r2SCAN+U predicts that Na6Cu9(PO4)8 (P-1) has a bulk elastic modulus of 69 GPa. r2SCAN meta-GGA gives CuDy3O(023) surface (#63) an E$_{vac}$ − E$_{F}$ of 3.4 eV.